Q: What does r2SCAN give for the Ca-Pd-Bi compound Ca3Pd6Bi5 [Immm]?
A: The unscreened plasma energy of free electrons is 3.50 eV, the least unscreened plasma energy over polarisations is 3.16 eV, the lowest plasmon is 11.99 eV, the plasmonic quality −ε1/ε2 at 633 nm is 0.40, the sunlight absorbed by an opaque piece is 44 % and the daylight through a 10 nm film is 39 %.